* CaAgZnSi2 in I-4m2, neutral Ag monovacancy, 25-atom supercell: LDA N(E) within ~0.4 eV of EF 0.239 states/eV per atom
* beta-TeO3, Rh dopant on a Te site, site fraction 1/8: r2SCAN substitution energy E_sub 3.12 eV